ReCaO4 (space group #60); HSE06; calculated min. direct gap: 1.63 eV
LiMg4Fe2H13 (space group P63/mmc); HSE06; calculated min. direct gap: 4.27 eV; calculated electronic band gap Eg with SOC included: 4.26 eV
AgMo2O13P3 (space group #14); HSE06; calculated min. direct gap: 3.02 eV
Lu3GdS6 (space group #11); r2SCAN; calculated min. direct gap: 1.28 eV
Sr2B2S5 (space group #1); HSE06; calculated min. direct gap: 3.71 eV; calculated electronic band gap Eg with SOC included: 3.64 eV
CdCuCsCl6 (space group #149); HSE06; calculated min. direct gap: 1.85 eV
OsNdO4 (space group #33); HSE06 (remark: 4f levels left out); calculated min. direct gap: 2.11 eV
In3CuP2S2 (space group #115); HSE06; calculated min. direct gap: 1.02 eV; calculated electronic band gap Eg with SOC included: 1.02 eV; calculated direct gap Eg,dir with spin-orbit coupling included: 1.02 eV
Cs3LaN18 (space group #2); HSE06; calculated min. direct gap: 5.09 eV; calculated electronic band gap Eg with SOC included: 5.01 eV
C2H3CdCl2N3S (space group P21/c); HSE06; calculated min. direct gap: 4.92 eV; calculated electronic band gap Eg with SOC included: 4.92 eV
Ba2AuP (space group Fm-3m); HSE06; calculated min. direct gap: 1.30 eV; calculated electronic band gap Eg with SOC included: 0.97 eV; calculated direct gap Eg,dir with spin-orbit coupling included: 1.24 eV
MoV2CsO8 (space group #2); HSE06; calculated min. direct gap: 1.40 eV
CuRbCs2F6 (space group #225); HSE06; calculated min. direct gap: 4.33 eV
YCr2S4 (space group Imma); HSE06; calculated min. direct gap: 1.96 eV
Bi2BeCs4 (space group #166); HSE06; calculated min. direct gap: 1.43 eV; calculated electronic band gap Eg with SOC included: 0.95 eV; calculated direct gap Eg,dir with spin-orbit coupling included: 0.95 eV
CuCaKCl4 (space group #11); HSE06; calculated min. direct gap: 4.57 eV; calculated electronic band gap Eg with SOC included: 4.47 eV